formula; symmetry; system; experimental value; method; remark; result
ZrTiSiGe; Pmm2; 2/2 superlattice; -; PBEsol; -; "density 6.065 g/cm³; mean distance to the nearest neighbour 2.686 Å; lattice constant a 3.850 Å; lattice constant b 4.489 Å; lattice constant c 7.599 Å; mean distance from Ge to its 12 nearest neighbours 2.879 Å"
Nb2IrPtSi2; P21/c; 2/2 superlattice; -; r2SCAN; -; "density 11.64 g/cm³; mean distance to the nearest neighbour 2.490 Å; lattice constant a 7.577 Å; lattice constant b 7.340 Å; lattice constant c 6.459 Å; β of the conventional cell 90.09 °"
Ag2In2SeSTe2; R3m; 2/2 superlattice; -; r2SCAN; -; "density 5.548 g/cm³; mean distance to the nearest neighbour 2.676 Å; lattice constant a 4.429 Å; lattice constant c 85.79 Å; mean distance from Se to its 4 nearest neighbours 2.745 Å; mean distance from S to its 4 nearest neighbours 2.661 Å"
NaTmSe2; R-3m; -; -; PBEsol; -; "density 5.900 g/cm³; mean distance to the nearest neighbour 2.868 Å; lattice constant a 4.073 Å; lattice constant c 20.56 Å; mean distance from Se to its 6 nearest neighbours 2.912 Å"
Ba2LiCuAs2; C2/m; 1/1 superlattice; -; r2SCAN; -; "density 4.504 g/cm³; mean distance to the nearest neighbour 2.641 Å; lattice constant a 15.17 Å; lattice constant b 4.906 Å; lattice constant c 4.906 Å; β of the conventional cell 91.39 °"
ScInTe2; P-3m1; 1/1 superlattice; -; r2SCAN; -; "density 5.463 g/cm³; mean distance to the nearest neighbour 3.074 Å; lattice constant a 4.217 Å; lattice constant c 8.191 Å; mean distance from Sc to its 6 nearest neighbours 2.954 Å; mean distance from In to its 6 nearest neighbours 3.435 Å"
Ag4PtAu; P-3m1; 1/1 superlattice; -; r2SCAN; -; "density 13.53 g/cm³; mean distance to the nearest neighbour 2.862 Å; lattice constant a 2.866 Å; lattice constant c 14.20 Å; mean distance from Au to its 12 nearest neighbours 2.895 Å; mean distance from Pt to its 12 nearest neighbours 2.862 Å"
ZrGe2; Fddd; -; -; r2SCAN; -; "density 7.242 g/cm³; mean distance to the nearest neighbour 2.731 Å; lattice constant a 5.276 Å; lattice constant b 8.991 Å; lattice constant c 9.144 Å; mean distance from Zr to its 10 nearest neighbours 2.916 Å"
Mg2Ag2AsP; P4/nmm; 2/2 superlattice; -; r2SCAN; -; "density 5.594 g/cm³; mean distance to the nearest neighbour 2.663 Å; lattice constant a 4.006 Å; lattice constant c 13.69 Å; mean distance from P to its 9 nearest neighbours 2.773 Å; mean distance from As to its 9 nearest neighbours 2.811 Å"
HfZrAl3; Cc; 2/2 superlattice; -; r2SCAN; -; "density 6.385 g/cm³; mean distance to the nearest neighbour 2.720 Å; lattice constant a 5.530 Å; lattice constant b 9.532 Å; lattice constant c 7.443 Å; β of the conventional cell 111.6 °"
TaNbNi3; P4mm; 1/1 superlattice; -; r2SCAN; -; "density 11.06 g/cm³; mean distance to the nearest neighbour 2.580 Å; lattice constant a 3.152 Å; lattice constant c 13.60 Å; mean distance from Ta to its 10 nearest neighbours 2.675 Å; mean distance from Nb to its 10 nearest neighbours 2.678 Å"
ZrTiO4; Pmmm; 1 + 1 superlattice; ZrTiO4 (orthorhombic, Pbcn): density = 5.15 g/cm³ (theoretical density from unit cell); HSE06; -; "density 4.857 g/cm³; mean distance to the nearest neighbour 1.999 Å; lattice constant a 3.109 Å; lattice constant b 6.663 Å; lattice constant c 6.702 Å; mean distance from Ti to its 6 nearest neighbours 2.002 Å"
Au2NiRhO4; R-3m; 2/2 superlattice; -; r2SCAN; -; "density 10.62 g/cm³; mean distance to the nearest neighbour 2.019 Å; lattice constant a 3.029 Å; lattice constant c 73.14 Å; mean distance from Rh to its 6 nearest neighbours 2.034 Å; mean distance from Ni to its 6 nearest neighbours 1.994 Å"
Sc4AuCuAgCd; R-3m; 2/2 superlattice; -; r2SCAN; -; "density 7.018 g/cm³; mean distance to the nearest neighbour 2.868 Å; lattice constant a 4.797 Å; lattice constant c 47.06 Å; mean distance from Ag to its 14 nearest neighbours 3.152 Å; mean distance from Cu to its 14 nearest neighbours 3.126 Å"
HfZrSn2S8; P21/m; 2/2 superlattice; -; r²SCAN+D3(BJ); -; "density 4.606 g/cm³; mean distance to the nearest neighbour 2.548 Å; lattice constant a 6.383 Å; lattice constant b 3.644 Å; lattice constant c 23.67 Å; β of the conventional cell 91.12 °"
ordered Mo0.5W0.5Fe3; C2/m; 2/2 superlattice; -; r2SCAN; doubtful; "density 10.14 g/cm³; mean distance to the nearest neighbour 2.506 Å; lattice constant a 8.290 Å; lattice constant b 5.884 Å; lattice constant c 8.256 Å; β of the conventional cell 90.24 °"